Computed values

| formula | space group | theory | result |
|---|---|---|---|
| MgMnGe2O6 | C2/c | r²SCAN+U | average on-site force constant of Mg 149 N/m; average on-site force constant of Mn 155 N/m; average on-site force constant of Ge 567 N/m; average on-site force constant of O 257 N/m |
| ZnF3 | R-3c | DFT (r2SCAN) | average on-site force constant of Zn 251 N/m; average on-site force constant of F 92 N/m |
| HgK4As2 | R-3m | r²SCAN+rVV10 | average on-site force constant of K 25 N/m; average on-site force constant of Hg 107 N/m; average on-site force constant of As 80 N/m |
| Cd2BaP2 | P-3m1 | r²SCAN+rVV10 | average on-site force constant of Ba 75 N/m; average on-site force constant of Cd 72 N/m; average on-site force constant of P 108 N/m |
| Al6Sr4O12Se | I-43m | DFT (r2SCAN) | average on-site force constant of Sr 102 N/m; average on-site force constant of Al 490 N/m; average on-site force constant of O 285 N/m; average on-site force constant of Se 57 N/m |
| Ni2Ta4C | Fd-3m | DFT (r2SCAN) | average on-site force constant of Ta 242 N/m; average on-site force constant of Ni 134 N/m; average on-site force constant of C 312 N/m |
| BeZnS2 | Cm | DFT (r2SCAN) | average on-site force constant of Zn 126 N/m; average on-site force constant of Be 127 N/m; average on-site force constant of S 176 N/m |
| CrAg2O4 | Fd-3m | DFT (r2SCAN) | average on-site force constant of Ag 54 N/m; average on-site force constant of Cr 875 N/m; average on-site force constant of O 215 N/m |